Simulation summary

r²SCAN+rVV10 run on single adatom of Si on a one-layer-thick MoSe2 sheet (remark: functionals disagree on its spin) finished: nearest-neighbor Se distance at the lowest-energy site = 2.32 Å, adatom height at the lowest-energy site, relative to the outermost atom of the clean surface = 2.30 Å, Bader charge q in the most favorable site = 0.37 e, magnitude of the Hirshfeld atomic spin population N↑ − N↓ of the adatom at the minimum-energy site = 1.26 μB